Formula	Case	Functional	Remark	log10 of the surface reaction rate constant relative to the adsorbed state, k in s⁻¹, T = 250 °C
OH-terminated amorphous SiO2 (4.1 OH nm⁻²)	reaction [C2H3O2]* + Hf(OiPr)4 → OiPr* + [C2H3O2]Hf(OiPr)3 (Hf(OiPr)4 = tetraisopropoxohafnium) at a full inhibitor layer of acetic acid (bound by AcOH + OH* → C2H3O2* + H2O; 3.4 per nm²), less one molecule per cell,, 1.45 nm² supercell, gas pressure 10 Pa	transition-state theory on ωB97M-V//r²SCAN+rVV10	not checked against measurements; an unconfirmed saddle; one patch of a glass that a learned potential made; the slab has a lower form; with estimated vibrations	3.5